DFT results

Task: estimate the r²SCAN result for Re4 S4 Se3 Te1 [No. 160].
Answer: highest zone-center phonon frequency of the computed cell 466.5 cm⁻¹ and ΔE_mix vs. F4̄3m ReSTe and F4̄3m ReSSe 9.036 meV atom⁻¹

Q: What does r2SCAN+D3(BJ) give for Br2 F1 Lu1 [No. 71]?
A: The highest zone-center phonon frequency of the computed cell is 523.0 cm⁻¹.

Q: What does r²SCAN give for Pb3 S3 Se1 Sn1 [No. 8]?
A: The highest zone-center phonon frequency of the computed cell is 217.2 cm⁻¹ and the ΔE_mix vs. C2/m Pb₃SnS₄ and C2/m Pb₃SnSe₄ is 3.879 meV atom⁻¹.

Task: estimate the GGA-PBEsol result for C1 Si6 Sn5 [No. 5].
Answer: highest zone-center phonon frequency of the computed cell 649.2 cm⁻¹

Task: estimate the r²SCAN result for Bi2 S1 Te3 [No. 1].
Answer: highest zone-center phonon frequency of the computed cell 321.0 cm⁻¹

Q: What does r²SCAN give for AgHg2InSe4 [Cm]?
A: The highest zone-center phonon frequency of the computed cell is 212.0 cm⁻¹.

Task: estimate the LDA result for MgZnTl2F6 [Fm-3m].
Answer: highest zone-center phonon frequency of the computed cell 490.0 cm⁻¹

Q: What does HSE give for Pb1 S1 Se1 [No. 31]?
A: The highest zone-center phonon frequency of the computed cell is 398.7 cm⁻¹.

Task: estimate the PET-MAD-S 1.6+D3(BJ) (machine-learned potential) result for Sb2Se3 [C2/m].
Answer: highest zone-center phonon frequency of the computed cell 211.7 cm⁻¹

Task: estimate the GGA-PBEsol result for As3 In4 P1 [No. 8].
Answer: highest zone-center phonon frequency of the computed cell 298.7 cm⁻¹ and ΔE_mix vs. P63mc InP and P63mc InAs 4.593 meV atom⁻¹

Q: What does PET-OMat-S (machine-learned potential) give for Al1 C3 Ge2 N1 Sn1 [No. 6]?
A: The highest zone-center phonon frequency of the computed cell is 754.5 cm⁻¹ and the ΔE_mix vs. Pm AlSn₃C₃N and Pm AlGe₃C₃N is 46.70 meV atom⁻¹.

Q: What does GGA-PBEsol give for BeCu2GeSe2S2 [C2]?
A: The highest zone-center phonon frequency of the computed cell is 543.5 cm⁻¹ and the ΔE_mix vs. I4̄2m BeCu₂GeS₄ and I4̄2m BeCu₂GeSe₄ is 3.452 meV atom⁻¹.

Task: estimate the GGA-PBEsol result for S1 Se1 Zn2 [No. 5].
Answer: highest zone-center phonon frequency of the computed cell 309.4 cm⁻¹

Q: What does r²SCAN give for In2AsP [Cm]?
A: The highest zone-center phonon frequency of the computed cell is 313.0 cm⁻¹ and the ΔE_mix vs. P63mc InP and P63mc InAs is 5.665 meV atom⁻¹.

Q: What does HSE give for Cs2LiRhBr6 [P-3m1]?
A: The highest zone-center phonon frequency of the computed cell is 277.1 cm⁻¹.

Q: What does SevenNet-l3i5 (machine-learned potential) give for As2 Cr1 Cu1 Sr1 [No. 22]?
A: The highest zone-center phonon frequency of the computed cell is 241.3 cm⁻¹.

Task: estimate the SevenNet-0 (machine-learned potential) result for Y5In [P4/mmm].
Answer: highest zone-center phonon frequency of the computed cell 116.3 cm⁻¹

Q: What does SevenNet-0 (machine-learned potential) give for Cd1 In1 Sr1 [No. 44]?
A: The highest zone-center phonon frequency of the computed cell is 108.9 cm⁻¹.

Q: What does LDA give for HgAlGaSe2 [C2/m]?
A: The highest zone-center phonon frequency of the computed cell is 405.4 cm⁻¹.

Q: What does r²SCAN give for Al1 B1 Ga1 In1 Sb4 [No. 16]?
A: The highest zone-center phonon frequency of the computed cell is 456.0 cm⁻¹ and the ΔE_mix vs. P4̄2m Ga₂AlBSb₄ and P4̄2m In₂AlBSb₄ is 9.973 meV atom⁻¹.

Task: estimate the r²SCAN result for ZnGa2STe3 [P1].
Answer: highest zone-center phonon frequency of the computed cell 313.2 cm⁻¹

Task: estimate the PET-OMat-S (machine-learned potential) result for O3 Pd1 Sr2 [No. 71].
Answer: highest zone-center phonon frequency of the computed cell 661.4 cm⁻¹

Task: estimate the SevenNet-l3i5 (machine-learned potential) result for Hf1 Mg1 Ni2 [No. 65].
Answer: highest zone-center phonon frequency of the computed cell 261.7 cm⁻¹

Task: estimate the GGA-PBEsol result for Al2 Na2 Po3 Te1 [No. 42].
Answer: highest zone-center phonon frequency of the computed cell 308.6 cm⁻¹ and ΔE_mix vs. I4/mcm NaAlPo₂ and I4/mcm NaAlTe₂ 2.338 meV atom⁻¹

Q: What does rVV10 give for Mo3 Te8 W1 [No. 187]?
A: The highest zone-center phonon frequency of the computed cell is 268.0 cm⁻¹ and the ΔE_mix vs. P6̄m2 MoTe₂ and P6̄m2 WTe₂ is -1.058 meV atom⁻¹.

Q: What does HSE give for Fe1 Ga12 Ru3 [No. 38]?
A: The highest zone-center phonon frequency of the computed cell is 328.9 cm⁻¹ and the ΔE_mix vs. P42/mnm FeGa₃ and P42/mnm RuGa₃ is 3.824 meV atom⁻¹.

Q: What does GGA-PBEsol give for Ag1 Cl2 Na1 [No. 115]?
A: The highest zone-center phonon frequency of the computed cell is 216.7 cm⁻¹.

Q: What does r²SCAN give for Cu3Au-type SnPt₃?
A: The highest zone-center phonon frequency of the computed cell is 178.3 cm⁻¹, the Poisson's ratio (Voigt–Reuss–Hill average) is 0.368, the longitudinal sound velocity v_l (polycrystalline) is 4.160 km s⁻¹, the transverse acoustic velocity v_T in polycrystalline form is 1.901 km s⁻¹ and the Debye temperature (elastic) is 251.3 K.

Task: estimate the r²SCAN result for Ga1 In1 P1 Sb1 [No. 8].
Answer: highest zone-center phonon frequency of the computed cell 340.2 cm⁻¹

Task: estimate the SOGGA11 result for In1 P4 Sn1 Tl1 Zn1 [No. 82].
Answer: highest zone-center phonon frequency of the computed cell 326.3 cm⁻¹ and ΔE_mix vs. I4̄2m ZnIn₂SnP₄ and I4̄2m ZnTl₂SnP₄ 0.768 meV atom⁻¹

Q: What does r²SCAN give for Al1 Ga3 In2 N1 P5 [No. 8]?
A: The highest zone-center phonon frequency of the computed cell is 543.8 cm⁻¹ and the ΔE_mix vs. Cm In₅AlNP₅ and Cm Ga₅AlNP₅ is -10.84 meV atom⁻¹.

Task: estimate the r²SCAN result for WN2 [P-6m2].
Answer: highest zone-center phonon frequency of the computed cell 1084 cm⁻¹